Simulation summary

a-InGaZnO$_{4}$ (cooling rate 3 K/ps), O atom (bonded to 1 In and 2 Ga; 3.23 Å from the defect) at interstitial H (charge +1; as a hydroxyl; nearest metals Ga at 2.5 Å, Zn at 2.7 Å, Zn at 2.7 Å, In at 2.8 Å and Zn at 2.8 Å)
functional: HSE06 on r2SCAN geometries
remark: such values missed their lab check; a learned potential made the glass
quadrupole coupling C_Q of ¹⁷O: 4.36 MHz

amorphous In-Ga-Zn oxide (In:Ga:Zn = 4:2:3), O atom (bonded to 1 In, 2 Ga and 1 Zn; 2.91 Å from the defect) at interstitial H (charge +1; as a hydroxyl; nearest metals Ga at 2.4 Å, Zn at 2.5 Å, In at 2.5 Å, Zn at 2.7 Å and In at 2.7 Å)
functional: HSE06 on r2SCAN geometries
remark: such values missed their lab check; a learned potential made the glass; the sign means little, as η is near 1
quadrupole coupling C_Q of ¹⁷O: -2.44 MHz

a-In–Ga–Zn–O with cation ratio In:Ga:Zn = 3:2:1, O atom (bonded to 3 In and 1 Ga; 3.30 Å from the defect) at interstitial H (charge -1; as a hydroxyl; nearest metals Zn at 2.5 Å, Ga at 2.5 Å, In at 2.7 Å, In at 2.8 Å and Ga at 3.0 Å)
functional: HSE06 on r2SCAN geometries
remark: such values missed their lab check; a learned potential made the glass; metals trap two of the electrons, and in HSE06 such forms are almost never as stable as charge +1
quadrupole coupling C_Q of ¹⁷O: 2.92 MHz

a-In–Ga–Zn–O with cation ratio In:Ga:Zn = 2:1:3, O atom (bonded to 2 In, 1 Ga and 1 Zn at 1.87 to 2.22 Å), quenched structure 1, no defects
functional: r²SCAN
remark: such values missed their lab check; a learned potential made the glass
quadrupole coupling C_Q of ¹⁷O: -2.66 MHz
field-gradient asymmetry η: 0.73

amorphous In-Zn oxide (In:Zn = 2:1), O atom (bonded to 3 In; 2.72 Å from the defect) at an O vacancy (charge 0; the missing O was bonded to 3 In and 1 Zn; nearest metals In at 1.7 Å, Zn at 1.8 Å, In at 2.2 Å, In at 3.0 Å and In at 3.3 Å)
functional: HSE06 on r2SCAN geometries
remark: such values missed their lab check; a learned potential made the glass; it may ionize in a larger cell
quadrupole coupling C_Q of ¹⁷O: 3.54 MHz

a-In–Ga–Zn–O with cation ratio In:Ga:Zn = 1:2:1, O atom (bonded to 1 Ga and 2 Zn; 2.35 Å from the defect) at an O vacancy (charge 0; the missing O was bonded to 1 In and 2 Ga; nearest metals Ga at 1.4 Å, In at 1.7 Å, Ga at 2.9 Å, Zn at 3.3 Å and Ga at 3.4 Å)
functional: LAK on r2SCAN geometries
remark: such values missed their lab check; a learned potential made the glass
quadrupole coupling C_Q of ¹⁷O: -3.05 MHz

amorphous ternary oxide containing indium and gallium in a mole ratio of 1 to 2, O atom (bonded to 1 In and 2 Ga at 1.83 to 2.12 Å), quenched structure 1, no defects
functional: r2SCAN with semicore states
remark: such values missed their lab check; a learned potential made the glass
quadrupole coupling C_Q of ¹⁷O: 5.98 MHz

a-In–Ga–Zn–O with cation ratio In:Ga:Zn = 5:1:6, O atom (bonded to 4 In; 2.99 Å from the defect) at an O vacancy (charge +2; the missing O was bonded to 3 In; nearest metals In at 2.3 Å, In at 2.5 Å, In at 3.0 Å, In at 3.2 Å and In at 3.3 Å)
functional: r²SCAN
remark: such values missed their lab check; a learned potential made the glass; includes a lasting rearrangement of the glass
quadrupole coupling C_Q of ¹⁷O: 2.10 MHz
field-gradient asymmetry η: 0.18

a-In–Ga–Zn–O with cation ratio In:Ga:Zn = 1:1:2, O atom (bonded to 1 In, 1 Ga and 2 Zn; 3.18 Å from the defect) at an O vacancy holding one H (charge -1; as H on metal; the missing O was bonded to 1 Ga and 2 Zn; nearest metals Ga at 1.8 Å, Zn at 2.0 Å, Zn at 2.6 Å, Zn at 3.2 Å and Zn at 3.7 Å)
functional: r²SCAN
remark: such values missed their lab check; a learned potential made the glass; it may ionize in a larger cell; metals trap two of the electrons, and in HSE06 such forms are almost never as stable as charge +1; includes a lasting rearrangement of the glass
quadrupole coupling C_Q of ¹⁷O: 3.61 MHz
field-gradient asymmetry η: 0.84

a-In–Ga–Zn–O with cation ratio In:Ga:Zn = 1:3:6, O atom (bonded to 1 Ga and 3 Zn; 3.61 Å from the defect) at an O vacancy (charge 0; the missing O was bonded to 1 Ga and 3 Zn; nearest metals Zn at 2.1 Å, Zn at 2.1 Å, Zn at 2.5 Å, Ga at 2.6 Å and Ga at 3.1 Å)
functional: r²SCAN
remark: such values missed their lab check; a learned potential made the glass
quadrupole coupling C_Q of ¹⁷O: 2.79 MHz
field-gradient asymmetry η: 0.42

amorphous Ga2O3, O atom (bonded to 4 Ga; to 3 Ga without the defect; 3.51 Å from the defect) at interstitial H (charge -1; as H on metal; nearest metals Ga at 1.6 Å, Ga at 2.3 Å, Ga at 2.6 Å, Ga at 2.7 Å and Ga at 3.1 Å)
functional: LAK on r2SCAN geometries
remark: such values missed their lab check; a learned potential made the glass; usually not the lowest form at this charge; includes a lasting rearrangement of the glass; the sign means little, as η is near 1
quadrupole coupling C_Q of ¹⁷O: -3.00 MHz

a-In–Ga–Zn–O with cation ratio In:Ga:Zn = 2:1:1, O atom (bonded to 2 In and 2 Zn at 2.00 to 2.18 Å), quenched structure 5, no defects
functional: r2SCAN with semicore states
remark: such values missed their lab check; a learned potential made the glass
quadrupole coupling C_Q of ¹⁷O: -2.62 MHz